Calculated properties

DFT (PBEsol) run on Al3B2P3N2 (R3m) finished: cell volume per atom = 13.1 A^3/atom
DFT (r2SCAN) run on ordered Sr0.5Ca0.5In2O4 (F-43m), cell parameters taken from SrCaSc4O8 finished: lowest zone-center optical phonon frequency (negative if imaginary) = 85.63 cm^-1, mean clamped-ion dielectric constant = 3.689, orientationally averaged refractive index in the long-wavelength limit = 1.921, linear birefringence (e-ray index minus o-ray index) = 0.000
rVV10 run on GeNH6F (R3m) (remark: without LO-TO splitting) finished: highest-frequency Γ mode without LO–TO splitting = 2902 cm^-1
DFT (PBEsol) run on zinc-blende CdSe (F-43m), -3% uniaxial strain along [110] finished: E_strained − E_unstrained = 3.598 meV per atom, tension-positive uniaxial stress = -1.360 GPa
DFT (r2SCAN) run on Au2TiAl (Fm-3m), cell parameters taken from Zr2TiAl finished: average DOS within approximately ±0.2 eV of the Fermi level = 0.579 states/eV per atom, average vF = 4.012 10⁵ m/s
SevenNet-0 (machine-learned potential) run on K2ZnO2 (I4/mmm) finished: Hill shear modulus = 12.28 GPa, Hill-averaged Young's modulus = 32.06 GPa, elastic constant C11 = 37.40 GPa, elastic constant C12 = 13.88 GPa, elastic constant C13 = 19.12 GPa, elastic constant C33 = 90.29 GPa
hybrid DFT (HSE06) run on paramontroseite vanadium dioxide, under biaxial strain of -1.2% in the (010) plane finished: magnetization M = 0.33 Bohr magnetons per atom
DFT (PBEsol) run on MgCd2Zn3Se6 (P3m1) finished: bulk modulus K = 56 GPa
DFT (r2SCAN) run on NbRhSn (F-43m) finished: lowest zone-center optical phonon frequency (negative if imaginary) = 187.3 cm^-1, lattice thermal conductivity (κxx + κyy + κzz)/3 at 300 K = 18.45 W/(m K), mean phonon thermal conductivity κph at 300 K, excluding phonon-isotope scattering = 18.99 W/(m K)
SevenNet-0 (machine-learned potential) run on BaRh3B2 (P6/mmm), under biaxial strain of -2% in the (0001) plane finished: cell volume per atom = 14.3 A^3/atom
DFT (PBEsol) run on Y2Pt3Cu (R-3m) finished: average DOS within approximately ±0.2 eV of the Fermi level = 0.517 states/eV per atom, Hill shear modulus = 74.78 GPa, Hill-averaged Young's modulus = 194.7 GPa, elastic constant C11 = 293.0 GPa, elastic constant C12 = 108.0 GPa, elastic constant C13 = 96.77 GPa
hybrid DFT (HSE06) run on KCaI2Br (P1), +3% biaxial (001) strain at constant perpendicular cell length finished: calculated minimum direct energy gap = 4.909 eV
DFT (r2SCAN) run on HfV2PtS8 (C2/m) finished: calculated energy gap = 0.00 eV
DFT (PBEsol) run on B2PSb (R3m), +0.5% uniaxial strain along [0001] finished: lowest zone-center optical phonon frequency (negative if imaginary) = 81.27 cm^-1, lattice thermal conductivity (κxx + κyy + κzz)/3 at 300 K = 112.1 W/(m K), lattice thermal conductivity perpendicular to the c axis at 300 K = 145.3 W/(m K), mean phonon thermal conductivity κph at 300 K, excluding phonon-isotope scattering = 133.3 W/(m K)
MS2 run on AuAgCuZn (F-43m) finished: cell volume per atom = 14.6 A^3/atom
SevenNet-l3i5 (machine-learned potential) run on TaFe3Ni2 (Fmm2) (remark: doubtful: it relaxed to a cell whose proportions differ from the given one's by over 8%; without LO-TO splitting) finished: highest-frequency Γ mode without LO–TO splitting = 395 cm^-1